According to r2SCAN, the (11-21) facet of BaPd6Ga4 [No. 187] has a surface formation energy of 1.11 J/m^2.